| crystal | symmetry | case | functional | remark | result |
|---|---|---|---|---|---|
| In2O6VZn | No. 1 | - | r2SCAN+U | - | mass-specific isochoric heat capacity at 298 K 0.439 J g⁻¹ K⁻¹ |
| AgCr2S4 | No. 227 | 300 K | r²SCAN | metallic, and in good metals electrons carry most of the heat; the lattice part leaves out scattering by electrons, so may be too high | lattice heat conductivity 7.3 W/m·K; isotopically pure lattice thermal conductivity 7.3 W/m·K; lattice thermal conductivity κL for 100 nm grains 4.0 W/m·K; lattice heat diffusivity 3.6 mm²/s; isochoric heat capacity per unit volume 2.00 MJ/(m³ K); mode-heat-capacity-weighted average anharmonic linewidth as a percentage of frequency 1.0 |
| AgBiOTe | No. 129 | - | r²SCAN | - | vibrational Helmholtz free energy at 50 K 24 meV/atom; vibrational Helmholtz free energy at 100 K 17 meV/atom; vibrational Helmholtz free energy at 200 K -11 meV/atom; vibrational Helmholtz free energy at 298 K -50 meV/atom; vibrational Helmholtz free energy at 600 K -212 meV/atom; vibrational Helmholtz free energy at 1000 K -486 meV/atom |
| AgCuF6 | R-3 | at 300 K | r²SCAN | - | 50% quantile of the κL-weighted phonon frequency distribution for a 100 nm grain size 74 cm⁻¹; 90% quantile of the κL-weighted phonon frequency distribution for a 100 nm grain size 215 cm⁻¹ |